DFT results

a-In–Ga–Zn–O with cation ratio In:Ga:Zn = 4:2:3, O atom (bonded to 2 In and 2 Zn at 1.91 to 2.16 Å), non-defective cell, melt-quench realization 4; r2SCAN with semicore states (remark: such values missed their lab check; a learned potential made the glass); quadrupole coupling C_Q of ¹⁷O -1.65 MHz
amorphous In-Ga-Zn oxide (In:Ga:Zn = 3:1:2), O atom (bonded to 2 In, 1 Ga and 1 Zn; to 2 In and 1 Ga without the defect; 3.28 Å from the defect) at interstitial H (charge +1; as a hydroxyl; nearest metals Zn at 2.3 Å, Zn at 2.3 Å, In at 2.6 Å, In at 2.9 Å and In at 3.0 Å); r2SCAN (remark: such values missed their lab check; a learned potential made the glass); quadrupole coupling C_Q of ¹⁷O 2.02 MHz; field-gradient asymmetry η 0.68